Computed values

DFT-PBEsol gives KHg4Bi3 in P4/mmm (-4.5% biaxial strain in the (001) plane) a calculated band gap of 0.00 eV. HSE06+D3 gives α-carbon monoxide in P2<sub>1</sub>3 (at 0.5 GPa) a calculated band gap of 7.86 eV. vdW-DF-cx predicts that TaZrScO<sub>6</sub> in P4<sub>2</sub>nm (+1.5% shear strain between [001] and [110]) has a calculated band gap of 3.30 eV. DFT-HSE06 gives Fe6AlGe in P-6m2 (no spin) a calculated band gap of 0.00 eV. OFR2 gives Co3Ni4 in R3 a calculated band gap of 0.00 eV. DFT-r2SCAN predicts that CrMgRbBr<sub>6</sub> in P312 has a calculated band gap of 2.19 eV. DFT-HSE06 predicts that AuCs<sub>2</sub>As in Cmcm has a calculated band gap of 1.48 eV. GW (G0W0 from PBEsol) predicts that Al<sub>2</sub>Ga<sub>3</sub>InN<sub>6</sub> in C222 (-3% biaxial strain in the (001) plane, other dimensions held) has a calculated band gap of 3.35 eV. DFT (LDA) predicts that AlHgAg<sub>2</sub>Sc<sub>4</sub> in R-3m has a calculated band gap of 0.00 eV. DFT-HSE06 predicts that BiAuMg in P6<sub>3</sub>/mmc has a calculated band gap of 0.00 eV. vdW-DF3-opt1 predicts that GaIn<sub>6</sub>Sb<sub>7</sub> in R3 has a calculated band gap of 0.00 eV. r2SCAN+rVV10 gives CdPb<sub>3</sub>Te<sub>4</sub> in Amm2 a calculated band gap of 0.51 eV. DFT-PBEsol predicts that SnSrS<sub>2</sub> in Pmc2<sub>1</sub> (remark: doubtful: the gap is so narrow that the bands may be crossed or inverted) has a calculated band gap of 0.09 eV. evGW0@PBEsol predicts that AsCl3 in R-3 (at 4 GPa) has a calculated band gap of 5.16 eV. DFT-r2SCAN gives TlMoOCl<sub>4</sub> in C2 (+3% uniaxial strain along [001], other dimensions held) a calculated band gap of 0.75 eV. DFT-HSE06 predicts that AuSbO<sub>2</sub> in P6<sub>3</sub>/mmc (remark: doubtful) has a calculated band gap of 0.63 eV. Measurements on unstrained Ge2Sb2Te5 (hexagonal, P-3m1) find an optical gap of 0.5 eV. BEEF-vdW predicts that hexagonal Ge2Sb2Te5 in P-3m1 (+3% shear strain between [1-100] and [0001]) has a calculated band gap of 0.00 eV. GLLB-SC predicts that TiHf<sub>2</sub>SiC<sub>4</sub> in P3m1 (P3m1 order with 30% unlike pairs) has a calculated band gap of 1.51 eV. HSE06+D3(BJ) predicts that CAl<sub>4</sub>F<sub>6</sub>O in R3m has a calculated band gap of 3.61 eV. DFT-HSE06 gives InAg2Sn4 in C2/m (on the lattice of PdAg2Sn4) a calculated band gap of 0.00 eV. evGW@r2SCAN gives C<sub>10</sub>H<sub>16</sub>N<sub>2</sub>O<sub>2</sub> in P-1 a calculated band gap of 6.14 eV. optB88-vdW predicts that C<sub>10</sub>H<sub>10</sub>FeN<sub>4</sub>O<sub>10</sub> in P-1 (at 1.5 GPa) has a calculated band gap of 0.20 eV. DFT-HSE06 gives InAuZr in F-43m a calculated band gap of 0.68 eV. GFN1-xTB (tight binding) gives W2Mo2SSe7 in P3m1 (remark: doubtful: it relaxed to a cell whose proportions differ from the given one's by over 8%) a calculated band gap of 0.52 eV. AM05 predicts that AgRb<sub>5</sub>O<sub>2</sub>Te in P4/mmm has a calculated band gap of 1.34 eV. DFT-PBEsol gives AlIn<sub>2</sub>Sc<sub>4</sub>N<sub>7</sub> in I4mm (remark: doubtful: the gap is so narrow that the bands may be crossed or inverted) a calculated band gap of 0.07 eV. HSE12s gives SnCdS in P3m1 a calculated band gap of 0.00 eV. DFT-HSE06 gives bismuth tungstate in C2/m (-4.5% uniaxial strain along [010], other dimensions held) a calculated band gap of 3.06 eV. DFT-HSE06 gives RuRbO<sub>3</sub> in P2<sub>1</sub>/c (on the lattice of KRuO3) (remark: doubtful) a calculated band gap of 2.21 eV. evGW0@r2SCAN gives ZrAs<sub>2</sub>O<sub>6</sub>F<sub>2</sub> in P-3m1 (+1.2% uniaxial strain along [0001]) a calculated band gap of 7.35 eV. DFT-HSE06 predicts that AsPO<sub>4</sub> in I4<sub>1</sub>/a (at 6 GPa) has a calculated band gap of 4.58 eV. DFT-HSE06 gives Re<sub>2</sub>HfS<sub>3</sub>Se<sub>2</sub>Te in Cm (-2.4% biaxial strain in the (001) plane) a calculated band gap of 0.98 eV.